Task: estimate the r²SCAN+rVV10 result for MnRuNiAl (F-43m).
Answer: N(E) within ~0.4 eV of E_F 0.519 states/eV per atom, electron spin polarization in an energy window around E_F 76.85 % and largest on-site spin moment 3.461 μB